First-principles data

a film of InF3 (01-12) on ZnGa2O4 (111) was studied in r2SCAN+rVV10, where its interfacial work of separation equals 0.699 J/m^2, its shortest interatomic distance across the interface equals 1.89 Å and its interfacial dipole energy equals -0.479 eV.
a film of NaBiO3 (0001) on Cr2O3 (01-12) was studied in r2SCAN+rVV10, where its interfacial work of separation equals 1.06 J/m^2, its shortest interatomic distance across the interface equals 1.84 Å and its interfacial dipole energy equals -1.53 eV.
Within r2SCAN+rVV10, a film of KMgF3 (100) on GaP (100) is found to have an interfacial work of separation of 0.664 J/m^2, a shortest interatomic distance across the interface of 2.05 Å and an interfacial dipole energy of -0.587 eV.
Within r2SCAN+rVV10, Mg4HgAl2Te8 in I-4m2 is found to have a hole effective mass in the heaviest direction of 1.79 mₑ, a vertical energy spacing from the valence band edge to the next band below of 0.12 eV, a closest approach in energy of the top valence band to the next lower band around the VBM of 0.00 eV and an energy separation between the VBM and the opposite-spin valence band edge of 0.00 eV.